We ran DFT-PBEsol on layered hexagonal (held flat) AlN with Ca on 8.33% of the cation sites and Ta on 4.17% of the cation sites (stress-free, one quasi-random Al42Ca4Ta2N48 cell) (remark: not checked against measurements) and found that its energy referenced to the wurtzite polymorph is 148.0 meV per formula unit.
We ran r2SCAN+rVV10 on zinc blende GaN doped with 25% Er on the cation sites (0 GPa, Ga₃₆Er₁₂N₄₈ quasirandom supercell, single configuration) (remark: not checked against measurements) and found that its energy referenced to the wurtzite polymorph is 72.1 meV per formula unit.
When nonpolar layered hexagonal AlN with its layers held flat and magnesium substituting for 4.17% of the cations and oxygen for 4.17% of the anions (0 GPa, Al₄₆Mg₂N₄₆O₂ quasirandom supercell, single configuration) is calculated with DFT (LDA) (remark: not checked against measurements), the energy referenced to the wurtzite polymorph is 158.8 meV per formula unit.
We ran DFT-PBEsol on gadolinium-doped Al₀.₆₇Sc₀.₃₃N, rocksalt phase, doping level 16.7% of cation sites (0 GPa, Al₂₄Sc₁₆Gd₈N₄₈ quasirandom supercell, single configuration) (remark: the same calculation in r2SCAN+rVV10 missed its lab check) and found that its energy referenced to the wurtzite polymorph is 74.6 meV per formula unit.
We ran DFT (LDA) on rock salt Al0.83Sc0.17N with Lu on 8.33% of the cation sites (stress-free, one quasi-random Al36Sc8Lu4N48 cell) (remark: the same calculation in r2SCAN+rVV10 missed its lab check) and found that its energy referenced to the wurtzite polymorph is 103.5 meV per formula unit.
We ran DFT (LDA) on planar-constrained hexagonal h-Ga₀.₇₅Sc₀.₂₅N with 2.08% of the cations replaced by La (0 GPa, Ga₃₅Sc₁₂LaN₄₈ quasirandom supercell, single configuration) (remark: not checked against measurements) and found that its energy referenced to the wurtzite polymorph is 252.5 meV per formula unit.
When scandium-doped AlN, rocksalt phase, doping level 4.17% of cation sites (0 GPa, Al₄₆Sc₂N₄₈ quasirandom supercell, single configuration) is calculated with DFT (LDA) (remark: the same calculation in r2SCAN+rVV10 missed its lab check), the energy referenced to the wurtzite polymorph is 170.3 meV per formula unit.
When layered hexagonal (held flat) AlN with Er on 8.33% of the cation sites (stress-free, one quasi-random Al44Er4N48 cell) is calculated with DFT (LDA) (remark: not checked against measurements), the energy referenced to the wurtzite polymorph is 171.9 meV per formula unit.
We ran r2SCAN+rVV10 on layered hexagonal (held flat) AlN with Sc on 50% of the cation sites, with the dopants filling adjacent basal planes in turn (stress-free, Al24Sc24N48 cell) (remark: not checked against measurements) and found that its energy referenced to the wurtzite polymorph is -32.8 meV per formula unit.
We ran DFT-PBEsol on zinc blende AlN doped with 16.7% In on the cation sites (0 GPa, Al₄₀In₈N₄₈ quasirandom supercell, single configuration) (remark: not checked against measurements) and found that its energy referenced to the wurtzite polymorph is 29.6 meV per formula unit.
When planar-constrained hexagonal h-Al₀.₆₇Sc₀.₃₃N with 2.08% of the cations replaced by Lu (0 GPa, Al₃₁Sc₁₆LuN₄₈ quasirandom supercell, single configuration) is calculated with r2SCAN+rVV10 (remark: not checked against measurements), the energy referenced to the wurtzite polymorph is 72.8 meV per formula unit.
We ran DFT-r2SCAN on zinc blende Ga₀.₇₅Sc₀.₂₅N doped with 4.17% Gd on the cation sites (0 GPa, Ga₃₄Sc₁₂Gd₂N₄₈ quasirandom supercell, single configuration) (remark: not checked against measurements) and found that its energy referenced to the wurtzite polymorph is 63.6 meV per formula unit.
We ran HSE06 on r2SCAN+rVV10 geometries on vacancy-compensated layered hexagonal Al₀.₇₅Sc₀.₂₅N (buckling fixed at zero, 18.8 cation% Mg, 6.25% of N sites vacant) (0 GPa, Al₂₇Sc₁₂Mg₉N₄₅ quasirandom supercell, single configuration) (remark: not checked against measurements) and found that its energy referenced to the wurtzite polymorph is -9.5 meV per formula unit.
We ran DFT-r2SCAN on GaN, layered hexagonal, buckling suppressed by constraint, cation-site dopants Ca (8.33%) and Zr (8.33%) (0 GPa, Ga₄₀Ca₄Zr₄N₄₈ quasirandom supercell, single configuration) (remark: not checked against measurements) and found that its energy referenced to the wurtzite polymorph is 348.3 meV per formula unit.
We ran DFT-PBEsol on zinc blende GaN with Sc on 33.3% of the cation sites (stress-free, one quasi-random Ga32Sc16N48 cell) (remark: not checked against measurements) and found that its energy referenced to the wurtzite polymorph is 63.0 meV per formula unit.
We ran DFT (LDA) on planar-constrained hexagonal h-Ga₀.₇₅Sc₀.₂₅N with 2.08% of the cations replaced by B (0 GPa, Ga₃₅Sc₁₂BN₄₈ quasirandom supercell, single configuration) (remark: not checked against measurements) and found that its energy referenced to the wurtzite polymorph is 249.9 meV per formula unit.
We ran HSE06 on r2SCAN+rVV10 geometries on layered hexagonal (held flat) Ga0.75Sc0.25N with Gd on 8.33% of the cation sites (stress-free, one quasi-random Ga32Sc12Gd4N48 cell) (remark: not checked against measurements) and found that its energy referenced to the wurtzite polymorph is 236.8 meV per formula unit.
When zinc blende Al₀.₇₅Sc₀.₂₅N doped with 25% Ga on the cation sites (0 GPa, Al₂₄Sc₁₂Ga₁₂N₄₈ quasirandom supercell, single configuration) is calculated with DFT-r2SCAN (remark: not checked against measurements), the energy referenced to the wurtzite polymorph is 83.6 meV per formula unit.
We ran DFT-r2SCAN on ZB GaN:Ca (Ca on 6.25% of cation sites, compensating V_N on 2.08% of N sites) (0 GPa, Ga₄₅Ca₃N₄₇ quasirandom supercell, single configuration) (remark: not checked against measurements) and found that its energy referenced to the wurtzite polymorph is 23.7 meV per formula unit.
When planar-constrained hexagonal h-ZnO with 25% of the cations replaced by Be (0 GPa, Zn₃₆Be₁₂O₄₈ quasirandom supercell, single configuration) is calculated with r2SCAN+rVV10 (remark: not checked against measurements), the energy referenced to the wurtzite polymorph is 180.9 meV per formula unit.
When zinc blende Ga₀.₇₅Sc₀.₂₅N doped with 12.5% La on the cation sites (0 GPa, Ga₃₀Sc₁₂La₆N₄₈ quasirandom supercell, single configuration) is calculated with DFT (LDA) (remark: not checked against measurements), the energy referenced to the wurtzite polymorph is 51.6 meV per formula unit.
We ran DFT (LDA) on zinc blende GaN doped with 33.3% La on the cation sites (0 GPa, Ga₃₂La₁₆N₄₈ quasirandom supercell, single configuration) (remark: not checked against measurements; sensitive to the k-mesh or electronic state) and found that its energy referenced to the wurtzite polymorph is 39.2 meV per formula unit.
When zinc blende GaN with Ca on 16.7% of the cation sites and Ge on 16.7% of the cation sites (stress-free, one quasi-random Ga32Ca8Ge8N48 cell) is calculated with r2SCAN+rVV10 (remark: not checked against measurements), the energy referenced to the wurtzite polymorph is 31.3 meV per formula unit.
We ran HSE06 on r2SCAN+rVV10 geometries on GaN, layered hexagonal, buckling suppressed by constraint, cation-site dopants Zn (33.3%) and Ta (16.7%) (0 GPa, Ga₂₄Zn₁₆Ta₈N₄₈ quasirandom supercell, single configuration) (remark: not checked against measurements) and found that its energy referenced to the wurtzite polymorph is 212.1 meV per formula unit.
We ran r2SCAN+rVV10 on layered hexagonal (held flat) GaN with Zn on 25% of the cation sites and Ti on 25% of the cation sites (stress-free, one quasi-random Ga24Zn12Ti12N48 cell) (remark: not checked against measurements) and found that its energy referenced to the wurtzite polymorph is 227.4 meV per formula unit.
When layered hexagonal (held flat) Al0.67Sc0.33N with Gd on 12.5% of the cation sites (stress-free, one quasi-random Al26Sc16Gd6N48 cell) is calculated with r2SCAN+rVV10 (remark: not checked against measurements), the energy referenced to the wurtzite polymorph is 112.5 meV per formula unit.
We ran DFT-PBEsol on rock salt GaN with Zn on 6.25% of the cation sites and compensating vacancies on 2.08% of the N sites (stress-free, one quasi-random Ga45Zn3N47 cell) (remark: the same calculation in r2SCAN+rVV10 missed its lab check) and found that its energy referenced to the wurtzite polymorph is 773.7 meV per formula unit.
When planar-constrained hexagonal h-AlN with 8.33% of the cations replaced by Dy (0 GPa, Al₄₄Dy₄N₄₈ quasirandom supercell, single configuration) is calculated with DFT-r2SCAN (remark: not checked against measurements), the energy referenced to the wurtzite polymorph is 232.9 meV per formula unit.
We ran r2SCAN+rVV10 on zb-AlN:Zn,Si with Zn on 16.7% and Si on 16.7% of cation sites (0 GPa, Al₃₂Zn₈Si₈N₄₈ quasirandom supercell, single configuration) (remark: not checked against measurements) and found that its energy referenced to the wurtzite polymorph is -0.7 meV per formula unit.
We ran DFT-r2SCAN on planar-constrained hexagonal h-Al₀.₈₃Sc₀.₁₇N with 16.7% of the cations replaced by La (0 GPa, Al₃₂Sc₈La₈N₄₈ quasirandom supercell, single configuration) (remark: not checked against measurements) and found that its energy referenced to the wurtzite polymorph is 222.6 meV per formula unit.
When Ge-substituted AlN in the rocksalt structure (cation-site occupancy: 6.25% Ge, 2.08% compensating vacancies) (0 GPa, Al₄₄Ge₃N₄₈ quasirandom supercell, single configuration) is calculated with DFT-PBEsol (remark: the same calculation in r2SCAN+rVV10 missed its lab check), the energy referenced to the wurtzite polymorph is 221.7 meV per formula unit.
When rock salt Al0.83Sc0.17N with Ga on 50% of the cation sites (stress-free, one quasi-random Ga24Al16Sc8N48 cell) is calculated with DFT-PBEsol (remark: the same calculation in r2SCAN+rVV10 missed its lab check), the energy referenced to the wurtzite polymorph is 410.8 meV per formula unit.